* Y₂OsGa₃ (P6₃/mmc), double counting: fixed, bands: pbesol, kelvin: 600: PBEsol+DMFT at 600 K with a fixed double counting smaller of the magnetic-ion shares of the valence and conduction band edge states in DMFT, taken as 0 when no gap exists or a wide band sets it 0.00 %
* B2 FeCo, double counting: fixed, bands: r2scan, kelvin: 600: r²SCAN+DMFT at 600 K with a fixed double counting smaller of the magnetic-ion shares of the valence and conduction band edge states in DMFT, taken as 0 when no gap exists or a wide band sets it 0.00 %